First-principles data

optB88-vdW//rev-vdW-DF2 predicts that C–N bond cleavage in chemisorbed CN, leaving C and N adatoms on Ir(111) (remark: the same calculation in rev-vdW-DF2 missed its lab check) has an activation energy (Ea) relative to the adsorbed reactant state of 1.66 eV.

r2SCAN predicts that manganese at an interstitial site in rutile (titanium dioxide) (remark: this charge state isn't settled) has a Q_Bader(Mn), q = +3 of 1.77 e.

r2SCAN ΔSCF on r2SCAN+rVV10 geometries gives a surface W atom (bonded to 10 W, and to Mo of the adsorbate; level with the adsorbate-free surface's top heavy atom; one of 2 alike) beside reacted MoCl5 (split into Cl2Mo (on W) and 3 × Cl (on W)) on clean W(110) surface (adsorbed at an areal density of 0.88/nm²) (remark: its lab check passed, but had no case like this; other products may be lower) a W 4f7/2 binding energy (referenced to the Fermi level, calibrated to one measured line) of 31.05 eV, a ΔBE(W 4f7/2) vs. the substrate peak of -0.34 eV, a W 4f7/2 CLS in the initial-state approximation, relative to the substrate peak of -0.31 eV and a core-hole screening contribution to the W 4f7/2 BE shift relative to the substrate signal of -0.03 eV.

PBEsol ΔSCF on r2SCAN+rVV10 geometries gives a C atom (in C2H5; bonded to 2 H and C, and to 2 Rh of the surface; one of 2 alike) of reacted GaEt3 (split into C2H5Ga (on Rh) and 2 × C2H5 (on Rh)) on clean Rh(111) surface (adsorbed at an areal density of 1.01/nm²) (remark: not checked against measurements; other products may be lower) a core-level C 1s binding-energy shift (relative to C bonded to 2 H, C and Ga in gaseous GaEt3, after adding the adsorbate-free surface's work function) of -0.31 eV.

DD-r2SCAN predicts that a defect pair of an aluminum monovacancy and yttrium replacing aluminum in aluminum nitride (total magnetic moment 1 μB for q = -2 and 0 μB for q = -3, metastable configuration at q = -2) (remark: such barriers missed their lab check, and real ones can be far lower) has a ΔEb for electron capture, q = -2 (classical, from potential energy curves along the configuration coordinate) of 2.09 eV, a Marcus barrier for electron capture in charge state -2 of 1.80 eV and a Marcus barrier for hole capture in charge state -3 of 1.48 eV.

HSE06-D3(BJ)//r2SCAN+rVV10 gives the reaction Mo(CO)6 → MoC6O6(NH2)* (in which the surface's Si-N bond parts, with what it took from the surface in brackets) at a full inhibitor layer of 1,2,4-triazole (bound by triazole + NH2* → C2H2N3* + NH3; 3.4 per nm²), less one molecule per cell, on amorphous Si₃N₄ with 4.3 NH₂ and 4.3 NH per 100 Å² of surface (1.16 nm² supercell) (remark: not checked against measurements; its edge-sharing tetrahedra may be unusually reactive; one patch of a glass that a learned potential made; the slab has a lower form) an energy of the transition state with respect to the separated reactants of 1.35 eV, a reaction barrier from the adsorbed state of 2.13 eV, an ETS(inhibited) − ETS(uninhibited), each at its best site of 0.47 eV and a ΔEr for forming the adsorbed products from the non-interacting reactants of -0.38 eV.

RPBE ΔSCF on r2SCAN+rVV10 geometries gives a C atom (bonded to 2 H, O and C; one of 2 alike) of intact adsorbed ethylene glycol on bare Cu(111) (coverage 1.14 per nm²) a C 1s binding energy (referenced to the Fermi level, calibrated to one measured line) of 286.13 eV.

HSE06 ΔSCF on r2SCAN geometries gives a defect pair of hydrogen at an interstitial site and lanthanum replacing aluminum in α-alumina (charge -1, atom: O with 3 Al at 1.74 to 1.91 Å, 1 La at 2.16 Å and 1 O at 2.27 Å, 2.0 Å from the defect) (remark: such values missed their lab check) an O 1s binding energy shift with respect to the pristine bulk of -1.25 eV.

RPBE//r2SCAN+rVV10 predicts that the reaction In (adatom) + Ge (top layer) → In (top layer) + Ge (adatom) (an adatom's exchange into the top layer) on clean Si(001)-2×1, with its top layer of Ge (2.36 nm² cell) (remark: not checked against measurements; its electronic state is in doubt) has a forward activation energy of 1.40 eV and a reverse reaction barrier of 0.37 eV.

r2SCAN gives a Ga atom (neighbours O at 1.79, 1.80 and 1.89 Å; nearest metal Ga at 2.91 Å; 1.62 Å from the defect) at an O vacancy (charge +1; the missing O was bonded to 2 Ga and 1 Zn; nearest metals Ga at 1.6 Å, Ga at 1.9 Å, Zn at 2.1 Å, Zn at 3.8 Å and Ga at 3.8 Å) in amorphous In-Ga-Zn oxide (In:Ga:Zn = 1:3:2) (remark: not checked against measurements; a learned potential made the glass; this method's Ga and In couplings were 30 to 70% too small in two measured radicals; the isotropic part lacks core polarization; this form is never the stable one in HSE06) a ⁶⁹Ga isotropic HFC constant of 596 MHz, a smallest-magnitude principal value of the ⁶⁹Ga hyperfine tensor of 549 MHz, an intermediate-magnitude principal value of the ⁶⁹Ga hyperfine tensor of 554 MHz and a ⁶⁹Ga hyperfine tensor eigenvalue of greatest magnitude of 683 MHz.

PBEsol on HSE06 geometries predicts that a defect pair of germanium replacing silicon and boron replacing silicon in quartz (silica) [P3₂21] (charge 0, spin 1/2, about C1 symmetry, nucleus: Ge with 4 O at 1.72 to 1.77 Å, part of the defect, 1.77 Å from the atom with the most spin) (remark: the isotropic part lacks core polarization) has a ⁷³Ge isotropic HF parameter a of 24.2 MHz and a ⁷³Ge anisotropic hf coupling A_aniso (A∥ = A_iso + 2A_aniso) of 0.35 MHz.

DD-PBE0 on HSE06 geometries gives B on Si's site next to a vacancy of N in Si2N2O [Cmc21] (charge -1, spin 1/2, about C1 symmetry, nucleus: B with 1 O at 1.42 Å and 2 N at 1.50 to 1.54 Å, part of the defect and with the most spin) (remark: this charge is never the stable one) a ¹¹B isotropic HFCC of 73.9 MHz, an axial part b of the boron-11 hyperfine tensor (where A∥ = a + 2b) of 15.6 MHz, a CQ(¹¹B) of 1.94 MHz and a ∫(ρ↑ − ρ↓) dV over the atom's Voronoi cell of 0.280 electrons.

HSE06 gives thallium on a lattice site in silicon (μ_tot(q = 0) = 1 μB, μ_tot(q = -1) = 0 μB) (remark: such energies were too low in their lab check) a vertical emission energy for radiative electron capture at charge state 0 of 0.81 eV and an optical ionization energy (vertical) for hole detrapping from charge 0 of 0.33 eV.

r2SCAN+rVV10 gives a single HCl molecule on free-standing 1L h-BN with a triangular N-centred four-atom vacancy whose 6 edge atoms are replaced by O (in the van der Waals well) an out-of-plane distance of the mass center from the middle plane of the sheet of 2.41 Å, a lateral COM distance from the defect centre of 0.28 Å, an angle between the line from the molecule's Cl to its H and the normal that points away from the sheet of 161 degrees, a Bader charge of the molecule of -0.01 e, a shortest H(molecule)–O(sheet) distance of 2.33 Å and a shortest Cl(molecule)–O(sheet) distance of 3.36 Å.

transition-state theory with Eckart tunneling on PBE0-D3(BJ)//ωB97X-D3(BJ) gives the gas-phase reaction HfI4 + SiF(OH)(OSiH3)2 → Hf(OSiF(OSiH3)2)I3 + HI (second reactant: a molecular model of a silanol beside a fluoride; surface modeled: silica) (remark: not checked against measurements; another of the model's groups binds in the highest saddle, which may lie too low) a log₁₀ of the rate coefficient in cm³ molecule⁻¹ s⁻¹ at 100 °C in the high-pressure limit of -17.1, a log₁₀ of the rate coefficient in cm³ molecule⁻¹ s⁻¹ at 200 °C in the high-pressure limit of -17.1, a log₁₀ of the rate coefficient in cm³ molecule⁻¹ s⁻¹ at 300 °C in the high-pressure limit of -17.0 and a log₁₀ of the rate coefficient in cm³ molecule⁻¹ s⁻¹ at 400 °C in the high-pressure limit of -16.9.

r2SCAN-D4//ωB97X-D3(BJ) predicts that the gas-phase electron-impact dissociative ionization e + FeI(CO) → FeI⁺ + CO + 2e (remark: not checked against measurements) has a thermochemical reaction threshold ΔE(0 K) of 9.80 eV.

HSE06 ΔSCF gives an O atom (bonded to 2 Si at 1.58 to 1.84 Å with an angle of 115°; 1.8 Å from the defect's centre; 3.0 Å into the amorphous SiO2 from the interface at the Si face (0001) of 4H-SiC) at a Si dangling bond (backed by three O) (charge -1; 4.7 Å into the amorphous SiO2 from the interface at the Si face (0001) of 4H-SiC) in a stack of SiO2 on the polar faces of 4H-SiC (remark: atoms' shifts narrowly missed their lab check; one small model of the interface) an O 1s CLS vs. the same atom with the defect absent of -2.51 eV.

r2SCAN predicts that an O atom (bonded to 1 In, 1 Ga and 1 Zn; 3.33 Å from the defect) at an O vacancy (charge +2; the missing O was bonded to 1 In, 1 Ga and 1 Zn; nearest metals Zn at 2.0 Å, Ga at 2.5 Å, In at 2.5 Å, Zn at 3.2 Å and Ga at 3.6 Å) in amorphous indium gallium zinc oxide with an atomic ratio of In:Ga:Zn = 4:2:3 (remark: not checked against measurements; a learned potential made the glass; without the cell's charged background, about 0.2 eV higher per unit of positive charge; with the core hole its sign may differ) has an initial-state chemical shift of the O 1s binding energy from its mean in the defect-free film of 0.13 eV and an initial-state contribution to the O 1s binding energy shift, referenced to the same atom with no defect present of 0.41 eV.

r2SCAN predicts that TiSi2-type titanium digermanide (r2SCAN-relaxed structure, a < b < c) has an average Fermi velocity of 7.33 ×10⁵ m/s.

HSE06 gives iron replacing silicon in 4H-silicon carbide (4H crystal, hexagonal (h) silicon lattice site, Q = +1, electron spin 3/2, roughly C3v defect geometry) (remark: the ground state is unsure) a total spin population on the C atoms of -0.48 electrons, a total spin population on the Fe atoms of 3.29 electrons and a total spin population on the Si atoms of 0.19 electrons.

r2SCAN+rVV10//rev-vdW-DF2 gives CH3C(C)C(CH2)CH3 adsorbed on Ru(0001) (remark: the same calculation in rev-vdW-DF2 missed its lab check) an E_form using CH₄ gas and H₂ gas as references of 4.18 eV.

r2SCAN+rVV10 gives a short-circuited metal-ferroelectric-metal capacitor with (001)-oriented Pca21 Hf₀.₅Zr₀.₅O₂ and RuAl(110) electrodes (single-domain ordered-alloy film of 6 cation layers, abrupt interfaces, CsCl-type RuAl coherently strained to the film, cubic fluorite as the polarization reference) (remark: not checked against measurements; the film is so thin that its interfaces distort its middle) a zero-field OOP polarization of the mid-film geometry (ref. cubic fluorite) of 54.5 μC/cm², an electric displacement field at the center of the film of 54.1 μC/cm² and a perpendicular strain ε⊥ at the centre of the film, measured from bulk with the same in-plane lattice of -0.2 %.

ωB97M-V//PBE0-D3(BJ) gives the gas-phase reaction W(C6H6)2 → W(cyclo[CCHCHCHCHCH])(C6H6) + H (remark: not checked against measurements) a molar enthalpy of reaction at 298 K of 400.3 kJ/mol.

r2SCAN predicts that interstitial hydrogen near the interface between amorphous Al₂O₃ and the underlying amorphous InGaZn₄O₇ (site in a-InGaZn₄O₇ at 2.2 Å from interface no. 1, bound to 1 O in the +1 state and to 2 Ga in the -1 state) (remark: one site in one model; a metastable level in HSE06; the glass itself may hold the carrier; the same calculation in HSE06 missed its lab check) has a thermodynamic transition level ε(0/-1) relative to the valence band maximum of amorphous InGaZn₄O₇ of 0.91 eV.